rev-vdW-DF2 gives interstitial oxygen just below the aluminum-terminated (100) surface of NiAl (1.5 O nm⁻², minimum-energy subsurface site no deeper than 2.15 Å) (remark: this method missed its lab check on pure metals; the clean slab may be magnetic) an energy change on absorbing O from H₂O(g) and releasing H₂(g) (negative if energetically favourable) of 0.64 eV.